Simulation summary

Compound  Space group  System  lab value  Functional  Remark  Result
individual V adatom on monolayer graphene  -  -  -  transition-state theory on rev-vdW-DF2 with r²SCAN+rVV10's prefactor  the same calculation in r2SCAN+rVV10 missed its lab check on barriers; a closer site of lower spin may have been missed  rate per path of hopping in the easiest direction (25 °C) 2.4e+08 s⁻¹; rate per path of hopping in the easiest direction (100 °C) 1.4e+09 s⁻¹; rate per path of hopping in the easiest direction (250 °C) 1.1e+10 s⁻¹; rate per path of hopping in the easiest direction (400 °C) 3.3e+10 s⁻¹
Pb adatom on W(100)  -  -  -  RPBE  the same calculation in r2SCAN+rVV10 missed its lab check on barriers  hopping diffusion barrier in the easiest direction 0.643 eV; hopping diffusion barrier in the second easiest direction 0.920 eV; barrier for exchange with a surface atom 1.498 eV
N₂H₄ adsorbed on Mo(321) with a precoverage of 3.6 N(CH₃)₂ nm⁻²  -  in-plane cell area 1.11 nm²  -  RPBE//rev-vdW-DF2  the same calculation in rev-vdW-DF2 missed its lab check on clean surfaces  adsorption energy (negative if bound) 0.02 eV; change in adsorption energy from the clean surface (positive if weaker) 1.15 eV
bare (0001) β-Si₃N₄  -  C atom (in C5H16NSi2; bonded to 3 H and Si; one of 5 alike) of reacted SiMe3(NHSiMe3) (split into C5H16NSi2 (on N and Si) and CH3 (on Si)), surface coverage 0.67 nm⁻²  -  HSE06 ΔSCF on r²SCAN+rVV10 geometries  not checked against measurements; the surface is metastable, as it has a lower form; other products may be lower  core-level C 1s binding-energy shift (relative to C bonded to 3 H and Si in gaseous SiMe3(NHSiMe3)) 0.36 eV
substitutional Zn on one Si site 0.4 Å below the Si-terminated ZrSi₂(021) surface  -  lattice parameters c < a < b  -  RPBE on rescaled rev-vdW-DF2 geometries  the same calculation in rev-vdW-DF2 missed its lab check on pure metals  substitution energy (Zn taken from solid Zn, Si returned to solid Si) 0.36 eV; segregation energy (from the like site 5.3 Å deep, negative if this site is favored) -0.37 eV
unsupported (111) nanosheet comprising 4 cationic layers of orthorhombic Pca21-Hf₀.₅Zr₀.₅O₂  -  c as the polar axis, Hf layers alternating with Zr layers, 45 Å² surface cell with 4 H₂O added to each side and 1 H⁺ removed from the positive side and placed on the negative side  -  r²SCAN+rVV10  not checked against measurements; some molecules are loosely bound and turn easily; sensitive to the arrangement of H; the k-mesh can miss a band edge  electron affinity (polarization's positive face) 1.75 eV
molybdenum substituting for cobalt at the coincidence interface between Si-terminated CoSi₂(111) and Ta-terminated WC-type TaN(0001)  -  optimal segregation site, A = 0.86 nm² per solute, coincidence lattice of 7:12 surface meshes, azimuthal rotation 10.9°, TaN strained by -2.2% and -2.2%  -  r2SCAN  an idealized interface, with no sites tried inside the TaN  shortest Mo-Si distance from the solute 2.45 Å; shortest Mo-Ta distance from the solute 2.73 Å; shortest Mo-Co distance from the solute 3.20 Å; Bader charge of the Mo solute 0.08 e; Voronoi volume of the Mo solute 14.8 Å³
zinc blende Al0.75Sc0.25N with Si on 2.08% of the cation sites and C on 2.08% of the anion sites  -  stress-free, one quasi-random Al35Sc12SiCN47 cell  -  LDA  not checked against measurements  energy relative to the wurtzite phase 91.7 meV per formula unit
N vacancy close to the Si₃N₄/GaN interface for the two polar orientations of GaN  -  N-face (000-1) GaN/a-Si₃N₄ interface 2, site 3.7 Å into the Si₃N₄, bonded to 3 Si, EF = E_VBM of GaN, μ from N₂ molecules  -  HISS  one site in one model; includes a wider rearrangement of the stack; the carrier is trapped on other atoms nearby; not converged with the cell's size; not checked against measurements  formation energy (charge 0) 1.30 eV
tetragonal (P42/nmc) Hf0.5Zr0.5O2 with Ge on 6.25% of the cation sites and Ce on 6.25% of the cation sites  -  stress-free, one quasi-random Hf14Zr14Ge2Ce2O64 cell  -  PBEsol  not checked against measurements  shortest edge of the pseudocubic cell 5.079 Å; middle edge of the pseudocubic cell 5.111 Å; longest edge of the pseudocubic cell 5.114 Å
Ru (ruthenium)  #225  under equibiaxial tensile strain in the (110) plane, relaxed along the normal  -  r2SCAN  past the first instability in r2SCAN  strain energy (at 15% biaxial strain) 839.2 meV/atom; strain energy (at 16% biaxial strain) 918.0 meV/atom
ordered Ga₀.₅Al₀.₅Sb  #115  Si interstitial (Siᵢ), ordered structure, atoms exchanged with the bulk elements  -  r²SCAN+rVV10 with HSE06 band edges  a lower state may be missing; not checked against measurements  formation energy with Fermi level in mid gap 3.11 eV; most stable charge with Fermi level in mid gap 2 e
non-crystalline In–Ga–Zn oxide with [In]:[Ga]:[Zn] = 1:1:4  -  48 Zn atoms, quenched sample no. 5, free of defects  -  LAK on r²SCAN geometries  such values missed their lab check; a learned potential made the glass  mean size of the quadrupole coupling C_Q of ⁶⁷Zn (over all) 22.7 MHz; mean size of the quadrupole coupling C_Q of ⁶⁷Zn (over the 39 bonded to 4 O) 21.9 MHz; mean size of the quadrupole coupling C_Q of ⁶⁷Zn (over the 8 bonded to 5 O) 22.1 MHz
monoclinic hafnium oxide  #14  Lu–Nb complex (LuHf–NbHf), most stable geometry for each charge state  -  DD-r²SCAN  not checked against measurements  lowest principal value of the elastic dipole (positive if it expands the crystal) (charge 0) -0.6 eV; middle principal value of the elastic dipole (positive if it expands the crystal) (charge 0) 1.5 eV; highest principal value of the elastic dipole (positive if it expands the crystal) (charge 0) 3.9 eV
a single Zr adatom on Re(0001)  -  -  -  r²SCAN+rVV10  this method missed its lab check on barriers  hopping diffusion barrier in the easiest direction 0.246 eV
pristine (100) facet of MgO  -  one impact of a neutral 15 eV Ar atom, incident along the normal, aimed at a point 0.1 Å from the middle of the widest gap between the top atoms, on a line that passes 1.40 Å from O at the top and 1.45 Å from Mg at the top, slab at 0 K, at the moment of the greatest force on the projectile  -  r²SCAN molecular dynamics  one trajectory, not a mean  force on the projectile 16.9 eV/Å; distance from the projectile to the nearest Mg atom 1.92 Å; depth of the projectile (below the host's highest atom, negative above it) -1.09 Å
amorphous In-Ga-Zn oxide (In:Ga:Zn = 1:2:1)  -  O atom (bonded to 1 Ga and 2 Zn; 2.93 Å from the defect) at an O vacancy holding two H (charge +2; as one H on metal and a hydroxyl; the missing O was bonded to 1 In, 1 Ga and 1 Zn; nearest metals Zn at 1.9 Å, Ga at 2.1 Å, In at 2.9 Å, Ga at 3.3 Å and Ga at 3.3 Å)  -  r2SCAN  such values missed their lab check; a learned potential made the glass  quadrupole coupling C_Q of ¹⁷O 4.89 MHz; field-gradient asymmetry η 0.14
an N vacancy with added H near the interface of Al2SiO5 on GaN(0001)  -  1.5 Å into the GaN from interface 1, the Ga face, (0001), of GaN against Al2SiO5  -  HSE06  one site in one model; the passivant doesn't stay bonded at the defect; not checked against measurements  binding energy (positive if bound) relative to a free H atom (charge 0 before and after) 2.77 eV; binding energy (positive if bound) relative to a free H atom (Fermi level at the CBM of GaN) 2.32 eV
an extra Au atom in organosilicate glass (SiCOH) with one methyl group to each Si  -  charge +1, Fermi level at mid-gap, mean over cells' lowest sites  -  r2SCAN  not checked against measurements; the glass is a bond-switching model  solution energy (against bulk Au) 3.38 eV; solution energy (against a free Au atom) -0.05 eV
Zr in place of one Nb atom 4.1 Å below the Si-terminated NbSi2(10-12) surface  -  -  -  r²SCAN+rVV10 on rescaled rev-vdW-DF2 geometries  the same calculation in rev-vdW-DF2 missed its lab check on pure metals  substitution energy (Zr taken from solid Zr, Nb returned to solid Nb) 0.27 eV
β-gallium oxide  #12  Zr–vacancy complex (ZrGa–VGa), most stable geometry for each charge state  -  HSE06  the supercell may bias an open shell's anisotropy; its two charges lie on unlike sites or axes; not checked against measurements  transition level above the valence band top at a hydrostatic volume change of -1.5% (0/-2) 1.878 eV; transition level above the valence band top at a hydrostatic volume change of +1.5% (0/-2) 1.798 eV; transition level above the valence band top at -2% biaxial strain in the (001) plane (0/-2) 1.838 eV; transition level above the valence band top at +2% biaxial strain in the (001) plane (0/-2) 1.668 eV; transition level above the valence band top at -1% strain under uniaxial stress along [100] (0/-2) 1.864 eV; transition level above the valence band top at +1% strain under uniaxial stress along [100] (0/-2) 1.802 eV
amorphous In-Ga-Zn oxide (In:Ga:Zn = 3:2:1)  -  O atom (bonded to 2 In and 2 Ga; 3.62 Å from the defect) at interstitial H (charge -1; as H on metal; nearest metals In at 1.8 Å, Ga at 2.4 Å, Ga at 2.9 Å, In at 2.9 Å and Zn at 3.0 Å)  -  HSE06 on r²SCAN geometries  such values missed their lab check; a learned potential made the glass; usually not the lowest form at this charge  quadrupole coupling C_Q of ¹⁷O 2.76 MHz
amorphous ternary oxide containing indium and gallium in a mole ratio of 1 to 1  -  In atom (with a share of the trapped electrons; neighbours O at 2.09, 2.22, 2.30 and 2.34 Å; nearest metal In at 2.80 Å; 4.23 Å from the defect) at interstitial H (charge -1; as a hydroxyl; nearest metals In at 2.5 Å, In at 2.5 Å, In at 2.6 Å, In at 2.8 Å and Ga at 3.0 Å)  -  LAK on r²SCAN geometries  such values missed their lab check, which had only other elements; a learned potential made the glass; metals trap two of the electrons, and in HSE06 such forms are almost never as stable as charge +1; includes a lasting rearrangement of the glass  quadrupole coupling C_Q of ¹¹⁵In -243 MHz; field-gradient asymmetry η 0.59
formation of Cr(NH₂O)(OH)Cl₂ from CrO₂Cl₂ and NH₃ via gas-phase addition  -  -  -  PW6B95-D3(BJ)//ωB97X-D3(BJ)  not checked against measurements; part of the path wasn't followed, so the barrier may be higher  transition-state enthalpy at 298 K (relative to the separated reactants, triplet path, step 1 of 2) 86.3 kJ/mol
monoclinic ZrO2  P21/c  Se on O's site, on the O site with 3 Zr neighbours at a mean 2.09 Å, net spin 0 μB at charge 0 and 1 μB at charge -1  -  DD-r²SCAN  -  mass-weighted displacement ΔQ between the charge states (0/-1) 1.87 amu^½ Å; largest displacement of an atom between the charge states (0/-1) 0.18 Å
NiCl2(10-14) with one added NiCl2 unit  -  added Ni atom (originally bonded to 4 Cl) carrying 1 TMEDA (TMEDA = tetramethylethylenediamine), 1.44 nm² cell  -  r²SCAN+rVV10  -  outward displacement of the Ni atom 1.09 Å; number of the Ni atom's remaining bonds to the surface 3
AuAl₂ (purple plague)  #225  Co diffusion by exchange with a vacancy, substituting for Al, as a complex with a vacant Al site  -  optB86b-vdW on r²SCAN geometries  not checked against measurements; activation energies built on it missed their lab check  migration barrier (in all three dimensions) 1.23 eV; top of the highest hop in which the guest moves (above the lowest guest-vacancy pair) 1.23 eV
amorphous ternary oxide containing indium and zinc in a mole ratio of 1 to 2  -  Zn atom (bonded to 4 O; 3.22 Å from the defect) at an O vacancy with two H 4.1 and 4.2 Å away (charge 0; as two H on metals; the missing O was bonded to 4 In; the metals nearest to the vacant site are In at 2.3 Å, In at 2.6 Å, In at 2.6 Å, In at 2.8 Å and Zn at 3.0 Å)  -  r2SCAN  not checked against measurements; a learned potential made the glass; with the core hole its sign may differ  initial-state Zn 1s binding-energy shift (relative to its element's mean in the defect-free film) 0.50 eV; initial-state Zn 1s binding-energy shift (relative to the same atom without the defect) -0.13 eV
(101) surface of α-cristobalite SiO₂ with 4.9 Q³ silanols/nm²  -  band of the rock of CH2 bonded to C and Zn (mixed with the motion of the slab's own bonds; one mode per cell) at the reacting site after the step O-SiMe3* + ZnEt2 → O-ZnEt* + SiMe3Et (earlier: SiMe3(NMe2) binds at O-H and loses NMe2 as HNMe2), in-plane cell area of 1.6 nm²  -  r²SCAN+rVV10  not checked against measurements; the product may have lower forms; less sure, as it couples to atoms that were held  infrared intensity (per cell, field normal to the surface) 4.4 km/mol
zinc-blende SiGe  F-43m  Ag on Si's site, an ordered alloy, charge 0, spin 1/2, about Cs symmetry, nucleus: Ge with 3 Si at 2.35 to 2.40 Å and 1 Ag at 2.51 Å, 4.02 Å from the atom with the most spin  -  PBEsol on HSE06 geometries  not the lowest state that a search found; not HSE06's ground state; may be spin-contaminated; sensitive to the k-mesh  net spin on the atom (in its Voronoi cell) -0.055 electrons
Si (silicon)  -  O on a lattice site (OSi), N↑ − N↓ equivalent to 1 μB at q = +1 and 0 μB at q = 0  Si (Fd-3m): defect level below the conduction band = 0.16 eV (for O, donor, one of two levels), defect level below the conduction band = 0.07 eV (single crystal, for O, oxygen donor, shallower level, DLTS)  HISS  it has rearranged away from the named sites; this method missed its lab check  transition level above valence band (+1/0) 0.36 eV; transition level below conduction band (+1/0) 1.06 eV
reaction Ni(tmeda)* → Ni(CH3N(CH2)CH2CH2N(CH3)CH3)* + H* on Al-terminated NiAl(100)  -  tmeda: tetramethylethylenediamine  -  rev-vdW-DF2  this method puts whole depositions too far uphill  reaction energy (each species adsorbed separately) -0.75 eV